{"formula": "BeCdSe2", "sg": "I-42d, No. 122", "xc": "r²SCAN", "strongest infrared line wavenumber [cm-1]": 470, "integrated molar absorption coefficient of the strongest IR band [km/mol]": 639, "combined IR intensity of all vibrational modes [km/mol]": 1455, "max. polar LO freq. [cm-1]": 503}